In₂TiF₆ (P-3m1)
functional: HSE06
computed band gap: 4.03 eV

Bi₂SO₅ (P1), at 7.5 GPa
functional: HSE06
computed band gap: 3.09 eV

Mn₂Fe₃Co₂ (Cm), +1.8% shear, axes [010] and [001]
functional: PBEsol
computed band gap: 0.00 eV

HfZrTaSe6 (Cm)
functional: HSE06+D3(BJ)
computed band gap: 0.00 eV

Ni₃Ga (I4/mmm), [110] axis strained uniaxially by +1.5%
functional: AM05
computed band gap: 0.00 eV
experimental value: unstrained Ni3Ga (Cu3Au type, Pm-3m): band gap = 0 eV (a metal, no gap)

CaRhAs (P213)
functional: HSE06
computed band gap: 0.00 eV

Si3As4 (P-43m), -4.5% uniaxial strain along [111]
functional: GW (G0W0@PBE)
computed band gap: 0.54 eV

magnesium indium selenide (MgIn₂Se₄) (P-42m)
functional: HSE06
computed band gap: 2.06 eV

Ba3SiN3 (R-3)
functional: BLYP
computed band gap: 0.00 eV

UPd₂Si₂ (I4/mmm)
functional: HISS
computed band gap: 0.00 eV
experimental value: band gap = 0 eV (ThCr2Si2 type, a metal, no gap)

ordered Mg₀.₅Zn₀.₅In₂Se₄ (R3m)
functional: r²SCAN+D3(BJ)
computed band gap: 0.38 eV

MgHgZn2Te4 (Fmm2)
functional: HSE06
computed band gap: 1.79 eV

ordered In₀.₅Ga₀.₅Te (I222), at 0.5 GPa
functional: PBEsol
computed band gap: 0.00 eV

Y2FeC (Immm)
functional: PBEsol+SOC
computed band gap: 0.00 eV

Nb3MoC2N2 (P3m1)
functional: r2SCAN
computed band gap: 0.00 eV

elemental selenium (Se) (Pm-3m), at 1.5 GPa
functional: HSE06
computed band gap: 0.00 eV
experimental value: Se (phase not stated) at ambient pressure: band gap = 1.86 eV (single crystal, indirect)

SrPd₂In (Pmma), +2% (001) biaxial strain
functional: SCAN
computed band gap: 0.00 eV

Y4AuZn (P4/mmm), +1.2% biaxial strain in the (001) plane
functional: BEEF-vdW
computed band gap: 0.00 eV

post-perovskite iron sesquioxide, +2.4% equibiaxial strain in (010), other strain components zero
functional: PBEsol
computed band gap: 0.00 eV
experimental value: unstrained Fe2O3 (α, corundum type, R-3c): band gap = 2.1 eV

Na3Ba3As2Bi (P-62m), at 3 GPa
functional: GW (G0W0@HSE06)
computed band gap: 1.68 eV

In₄GaAlSb₆ (Cm)
functional: PBEsol
computed band gap: 0.00 eV

Al₃BNP₃ (Cm), +2% (010) biaxial strain
functional: revM06
computed band gap: 2.11 eV

germanium carbide (GeC) (P3m1)
functional: GLLB-SC
computed band gap: 2.97 eV

MgCd2Zn3S6 (P3m1), +2% biaxial strain in the (11-20) plane
functional: GW (G0W0@PBE)
computed band gap: 2.28 eV